Computed values

TlInS₂-III, under biaxial strain of +2% in the (112̄0) plane, other dimensions fixed | B3LYP | theoretical band gap: 1.35 eV [lab value: unstrained TlInS2 (C2/c): band gap 2.2 eV (indirect)]
3C-SiC [#216] | HSE06 | theoretical band gap: 2.51 eV [lab value: band gap 2.39 eV (3C, 298 K)]
hexagonal TaMo₂ReS₈ [#187] | rSCAN | theoretical band gap: 0.00 eV
CdSc2SnO6 [P-6m2] | PBEsol | theoretical band gap: 0.00 eV
cubic GeTiO₄ [#216], -1.5% isotropic strain within the (001) plane | B3LYP | theoretical band gap: 6.25 eV
ZrMoS4 [P-6m2], -1.6% biaxial strain in the (0001) plane | GFN1-xTB (tight binding) (remark: doubtful: it relaxed to a cell whose proportions differ from the given one's by over 8%) | theoretical band gap: 0.44 eV
orthorhombic RbAuSe [#63] | HSE06@PBE | theoretical band gap: 2.61 eV
trigonal HfWS₂Se₂ [#156] | r2SCAN | theoretical band gap: 0.00 eV